Calculated properties

At the GGA-PBEsol level, Mg2SeTe (space group No. 122) shows a volume of 29.5 Å³/atom.
At the r2SCAN+SOC level, C3NbRuW (space group No. 8) shows a volume of 10.5 Å³/atom.